Q: What does MACE-MPA-0 (machine-learned potential) give for Co3Ni4Al4 (P3m1, #156)?
A: The softest optical mode frequency at q = 0 (negative if unstable) is 77.49 cm^-1.

Q: What does PBE give for ordered CuIn0.5Ga0.5O2 (P-3m1, #164)?
A: The softest optical mode frequency at q = 0 (negative if unstable) is 47.37 cm^-1.

Q: What does GFN1-xTB (tight binding) give for TaRu3O8 (Cmmm, #65) (remark: doubtful: it relaxed to a cell whose proportions differ from the given one's by over 8%)?
A: The softest optical mode frequency at q = 0 (negative if unstable) is 64.39 cm^-1.

Q: What does SevenNet-0+D3(BJ) (machine-learned potential) give for ordered Hf0.5Zr0.25Ti0.25S2 (P2/m, #10)?
A: The softest optical mode frequency at q = 0 (negative if unstable) is 30.53 cm^-1.

Q: What does PBEsol give for Rh2O3(III)-type indium sesquioxide?
A: The softest optical mode frequency at q = 0 (negative if unstable) is 58.81 cm^-1.

Task: estimate the PBEsol result for HgMg2SeTe2 (P3m1) (-1.2% biaxial strain in the (0001) plane).
Answer: softest optical mode frequency at q = 0 (negative if unstable) 23.55 cm^-1

Task: estimate the GFN1-xTB (tight binding) result for B3 aluminium phosphide (-1.2% equibiaxial strain in (110)).
Answer: softest optical mode frequency at q = 0 (negative if unstable) 373.9 cm^-1

Task: estimate the PBE result for divanadium hydride (C222, #21).
Answer: softest optical mode frequency at q = 0 (negative if unstable) 202.9 cm^-1

Q: What does SevenNet-l3i5 (machine-learned potential) give for BiSbTe3 (Immm, #71)?
A: The softest optical mode frequency at q = 0 (negative if unstable) is 11.50 cm^-1.

Task: estimate the Tersoff (force field) result for 4H-germanium (P6_3/mmc, #194) ([1-100], [0001] shear strain component = +3.38%).
Answer: softest optical mode frequency at q = 0 (negative if unstable) 74.06 cm^-1

Task: estimate the PBEsol result for AsNbO4 (P-1, #2).
Answer: softest optical mode frequency at q = 0 (negative if unstable) 68.54 cm^-1, average high-frequency dielectric constant 5.499 and n_avg (long-wavelength limit, mean over directions) 2.345

Q: What does PBEsol give for MgAl2ZrO6 (P4/mmm, #123)?
A: The softest optical mode frequency at q = 0 (negative if unstable) is -238.3 cm^-1.

Task: estimate the SevenNet-0+D3(BJ) (machine-learned potential) result for Al3As2Sb (P3m1, #156) (ε_biax = +1% in the (0001) plane, all other strains zero).
Answer: softest optical mode frequency at q = 0 (negative if unstable) 28.67 cm^-1

Task: estimate the PET-OMat-S (machine-learned potential) result for Ta3MoO6 (R3).
Answer: softest optical mode frequency at q = 0 (negative if unstable) 123.1 cm^-1

Q: What does GFN1-xTB (tight binding) give for ordered Sn0.1Si0.4Ge0.5 (I-4, #82)?
A: The softest optical mode frequency at q = 0 (negative if unstable) is 72.38 cm^-1.

Q: What does PBEsol give for KMgYN2 (P-4m2, #115) (at 2 GPa)?
A: The softest optical mode frequency at q = 0 (negative if unstable) is 57.94 cm^-1, the average high-frequency dielectric constant is 4.873 and the n_avg (long-wavelength limit, mean over directions) is 2.207.

Task: estimate the r2SCAN result for NiSc (Pm-3m, #221) (ε_biax = +3% in the (001) plane, all other strains zero).
Answer: softest optical mode frequency at q = 0 (negative if unstable) 176.1 cm^-1

Q: What does vdW-DF-cx give for 3R-silver indium oxide?
A: The softest optical mode frequency at q = 0 (negative if unstable) is 77.01 cm^-1.

Task: estimate the PBEsol result for AgAlSeS (I212121) (-2% biaxial strain in the (001) plane).
Answer: softest optical mode frequency at q = 0 (negative if unstable) 10.62 cm^-1

Q: What does PBEsol give for ordered LiTa0.5Nb0.5O3 (R-3, #148) (-3.6% [0001] uniaxial strain)?
A: The softest optical mode frequency at q = 0 (negative if unstable) is -112.2 cm^-1, the average high-frequency dielectric constant is 5.918, the n_avg (long-wavelength limit, mean over directions) is 2.433 and the refractive index difference n_e − n_o is 0.051.

Task: estimate the PET-MAD-S 1.6 (machine-learned potential) result for Li2MgSb (P6_3/mmc, #194).
Answer: softest optical mode frequency at q = 0 (negative if unstable) -155.5 cm^-1

Q: What does PET-OMat-S (machine-learned potential) give for RbCuScN2 (P-4m2, #115)?
A: The softest optical mode frequency at q = 0 (negative if unstable) is 47.73 cm^-1.

Q: What does LDA give for orthorhombic silicon diselenide (remark: doubtful: it relaxed to a cell whose proportions differ from the given one's by over 8%)?
A: The softest optical mode frequency at q = 0 (negative if unstable) is 59.00 cm^-1.

Q: What does MACE-MPA-0 (machine-learned potential) give for Mg2TiGeO6 (R3, #146)?
A: The softest optical mode frequency at q = 0 (negative if unstable) is 178.8 cm^-1.